Ta2Co6B(1 1 1) [No. 225], 8.5 Å slab; PBEsol; electronic DOS in a window of about ±0.2 eV centered on the Fermi energy 0.614 states/eV per atom; spin polarization near EF -39.16 %; highest spin moment of any atom 0.403 μ_B
Sb5Se8(0 0 1) [No. 216], 11.7 Å slab; HSE06; electronic DOS in a window of about ±0.2 eV centered on the Fermi energy 0.280 states/eV per atom
SrIrZnSn(11-20) [No. 160], 6.6 Å slab; HSE06; electronic DOS in a window of about ±0.2 eV centered on the Fermi energy 0.351 states/eV per atom
SrAu2AgGe, (010) film, about 9 Å thick ({100} on the underlying tetragonal axes), with Si for the outermost Ge; HSE06; electronic DOS in a window of about ±0.2 eV centered on the Fermi energy 0.315 states/eV per atom
TaMo6 [No. 166]; r2SCAN-L; electronic DOS in a window of about ±0.2 eV centered on the Fermi energy 0.512 states/eV per atom
WPt3(1 0 0) [No. 59], 9.1 Å slab; HSEsol+SOC; electronic DOS in a window of about ±0.2 eV centered on the Fermi energy 0.473 states/eV per atom
Ni2SeTe2(0 1 0) [No. 2], 10.6 Å slab; BLYP; electronic DOS in a window of about ±0.2 eV centered on the Fermi energy 0.766 states/eV per atom
Y3PtIn3Sn2(10-10) [No. 189], 6.5 Å slab; optPBE-vdW; electronic DOS in a window of about ±0.2 eV centered on the Fermi energy 0.497 states/eV per atom
MgPd2Cu(1 1 0) [No. 225], 10.7 Å slab; PBEsol (remark: doubtful); electronic DOS in a window of about ±0.2 eV centered on the Fermi energy 0.267 states/eV per atom
PtCu3(11-20) [No. 166], 4.0 Å slab; r²SCAN; electronic DOS in a window of about ±0.2 eV centered on the Fermi energy 0.697 states/eV per atom
Hf3CoGa3 [C2/m], (100) surface, 9.3 Å film; r²SCAN; electronic DOS in a window of about ±0.2 eV centered on the Fermi energy 0.627 states/eV per atom
HfTiSe3Te [No. 6], two-dimensional (2D) nanosheet, number of layers: 2; r²SCAN; electronic DOS in a window of about ±0.2 eV centered on the Fermi energy 0.204 states/eV per atom
La5Sn2Ge(0 1 0) [No. 55], 6.3 Å slab; vdW-DF2; electronic DOS in a window of about ±0.2 eV centered on the Fermi energy 1.247 states/eV per atom
LaIrGa3(1 0 0) [No. 107], 4.3 Å slab; PBEsol (remark: doubtful); electronic DOS in a window of about ±0.2 eV centered on the Fermi energy 0.986 states/eV per atom
Sc2Au2Zn3 [C2/m], (100) surface, 13.2 Å film; r²SCAN; electronic DOS in a window of about ±0.2 eV centered on the Fermi energy 0.575 states/eV per atom
Fe5Si [No. 164]; HSE12s; electronic DOS in a window of about ±0.2 eV centered on the Fermi energy 0.173 states/eV per atom; spin polarization near EF 19.60 %; highest spin moment of any atom 3.065 μ_B
W4Mo3 [C2/m], (001) surface, 10.4 Å film; PBEsol; electronic DOS in a window of about ±0.2 eV centered on the Fermi energy 0.856 states/eV per atom
Ti6CN3 [P21/m], (001) surface, 8.3 Å film; SCAN+rVV10; electronic DOS in a window of about ±0.2 eV centered on the Fermi energy 0.608 states/eV per atom
Mg4YPt2(0 0 1) [No. 136], 4.4 Å slab; PBEsol (remark: doubtful); electronic DOS in a window of about ±0.2 eV centered on the Fermi energy 0.734 states/eV per atom
Y2PtAl(1 1 0) [No. 123], 5.0 Å slab; SG4; electronic DOS in a window of about ±0.2 eV centered on the Fermi energy 1.254 states/eV per atom
LaRuNiGa2 [No. 129]; r2SCAN+rVV10; electronic DOS in a window of about ±0.2 eV centered on the Fermi energy 0.730 states/eV per atom
Nb2RhAl3(10-10) [No. 194], 9.0 Å slab; HSE06; electronic DOS in a window of about ±0.2 eV centered on the Fermi energy 0.352 states/eV per atom
Hf2Ni2Ga [P4/mbm], (100) surface, 10.3 Å film; r2SCAN-L; electronic DOS in a window of about ±0.2 eV centered on the Fermi energy 0.822 states/eV per atom
La2Pt6Zn, (0001) surface slab, thickness t ≈ 12 Å (ordered-cell indices), Ir substitution at the outermost Pt sites; PBEsol; electronic DOS in a window of about ±0.2 eV centered on the Fermi energy 1.018 states/eV per atom
NbFe4B2, (100) surface slab, thickness t ≈ 8 Å (ordered-cell indices), Ru substitution at the outermost Fe sites; PBEsol; electronic DOS in a window of about ±0.2 eV centered on the Fermi energy 1.020 states/eV per atom
Ta8Ru [I4/mmm], (110) surface, 13.8 Å film; r2SCAN+SOC; electronic DOS in a window of about ±0.2 eV centered on the Fermi energy 0.960 states/eV per atom
YScInAl(1 1 0) [No. 216], 7.5 Å slab; r²SCAN; electronic DOS in a window of about ±0.2 eV centered on the Fermi energy 1.002 states/eV per atom
RuRh4Pt4, (100) surface slab, with a thickness of about 8 Å, orientation given in the ordered crystal's own axes; HISS; electronic DOS in a window of about ±0.2 eV centered on the Fermi energy 0.741 states/eV per atom
Ta2MoN3(11-20) [No. 187], 4.4 Å slab; PBEsol; electronic DOS in a window of about ±0.2 eV centered on the Fermi energy 0.823 states/eV per atom
VWRu, (100) surface slab, thickness t ≈ 8 Å; PBEsol; electronic DOS in a window of about ±0.2 eV centered on the Fermi energy 0.990 states/eV per atom
Ag2In(0 0 1) [No. 62], 13.2 Å slab; r²SCAN; electronic DOS in a window of about ±0.2 eV centered on the Fermi energy 0.367 states/eV per atom
Ni3Al [Pmmn], (100) surface, 8.1 Å film; r2SCAN+rVV10; electronic DOS in a window of about ±0.2 eV centered on the Fermi energy 1.328 states/eV per atom